First-principles data

| Formula | Space group | Functional | Width of the hyperbolic energy window [eV] | Metric chroma (C*) | CIELAB lightness | CIELAB a* | b* color value (+ yellow, − blue) | Minimum plasma energy over polarizations [eV] |
|---|---|---|---|---|---|---|---|---|
| Ti3P | P42/n | DFT (r2SCAN) | 0.00 | 4 | 78 | -1 | 3.7 | 1.35 |
| BiMn2O6 | P-31m | DFT (r2SCAN) | 0.00 | 9 | 57 | -4 | -8 | 1.83 |